[HSE] Ga2Cu2GeSiS8 (C2, no. 5): theoretical band gap = 3.1 eV
[r2SCAN+rVV10, for its lowest face] Nb3BaTe3 (P63/m, no. 176): surface energy = 0.27 J/m², workfunction ϕ = 3.57 eV
[HSE] CaSrBN2Cl (Pnma, no. 62): theoretical smallest direct band-gap energy Eg,dir = 4.41 eV
[r²SCAN] AgCu2Sc2 (I4/mmm, no. 139): magnetic moment = 0.0 μB/atom
[r²SCAN] Ir2(SeO3)3 (P63/m): magnetic moment = 0.0 μB/atom
[r2SCAN+rVV10] Ga3Ba8(40-1) surface (C2/m, no. 12): specific surface energy = 0.5 J/m²
[r²SCAN] Zr5Y2N8 (C2/m, no. 12), interstitial He (remark: in a cell of 15 atoms): binding energy of a single interstitial He atom = -0.55 eV, volume change on inserting one He atom = 1.4 Å³
[r2SCAN+rVV10] CoAuO2 (P63/mmc), no spin: ΔEf = -1.0 eV per atom
[HSE] InSb3Se6 (P21/m): theoretical band gap = 0.6 eV
[DFT-LDA] Lu3C (P-3m1): ρ_calc = 10.59 g/cm^3, decomposition energy (negative if stable) = 26 meV/atom, D(EF) = 1.09 per eV per atom
[r²SCAN] Np2Y (Cmmm, no. 65): ρ_calc = 11.13 g/cm^3, atomisation energy per atom = 4.11 eV per atom, D(EF) = 1.378 per eV per atom
[r²SCAN] tungsten silicide(11-2) surface (C2/c, no. 15): electron work function = 4.5 eV [measured: WSi2 (I4/mmm): work function 4.7 eV (approximate mid-value of reported values)]
[r²SCAN] InRh2Y (Fm-3m, no. 225): shear modulus G = 59 GPa, modulus of elasticity = 156 GPa
[r²SCAN] Pt11Ge6 (C222, no. 21): shear modulus G = 45 GPa, modulus of elasticity = 125 GPa
[GGA-PBEsol] GaHf (Cmcm, no. 63): magnetic moment = 0.0 μB/atom
[r²SCAN] TlGdSe2 (Fd-3m): shear modulus G = 25 GPa, modulus of elasticity = 63 GPa
[HSE] SnKP (P63mc, no. 186): theoretical band gap = 1.4 eV
[GGA-PBEsol] Al7Ru5Y (Imm2, no. 44): volume per atom = 15 A^3/atom
[r2SCAN+rVV10] AgCdGaTe3 (Cm): volume per atom = 32 A^3/atom
[HSE] Ir8Pb3Sr9O36 (R3, no. 146): theoretical band gap = 1.7 eV
[r²SCAN] Be3Zn4Si3O12S (P-43n, no. 218): volume per atom = 12 A^3/atom
[r2SCAN+D4] ThAgYTe4 (P2/m, no. 10): volume per atom = 35 A^3/atom
[r2SCAN+rVV10] ZnMgSbN3 (Cmc21, no. 36): shear modulus G = 66 GPa, modulus of elasticity = 172 GPa
[r2SCAN+rVV10] PbSnNb2S4 (P3m1), no spin: ΔEf = -1.0 eV per atom
[r2SCAN0] Al7PtF24 (C2/m, no. 12): ΔEf = -3.6 eV per atom
[r²SCAN] Cu2AgLiI4(001) surface (I-42m, no. 121): specific surface energy = 0.2 J/m²
[r²SCAN] Ti2Mo2N5 (C2/m): ΔEf = -1.1 eV per atom
[r2SCAN+rVV10] B1 scandium mononitride: magnetic moment = 0.0 μB/atom
[HSE] B3AsP2 (Cmc21, no. 36): theoretical band gap = 1.8 eV
[HSE06+D3] AlGeSe3 (R-3, no. 148), neutral missing Se atom: M_tot(with vacancy) − M_tot(pristine) = 0.00 μ_B
[r²SCAN] ordered In0.25Al0.75N (Pmn21, no. 31), interstitial H: volume change on inserting one H atom = 8.4 Å³, change in total magnetic moment of the cell on adding one H atom = 0.97 μ_B
[r2SCAN+rVV10] Zn7Hf3Sr2 (P3m1, no. 156): Wulff shape elongation = 1, degree of flatness of the equilibrium particle shape = 3.07, fraction of the Wulff shape covered by the predominant {hkl} family = 62 %, mean specific surface energy of the Wulff polyhedron = 0.77 J/m², equilibrium morphology sphericity = 0.73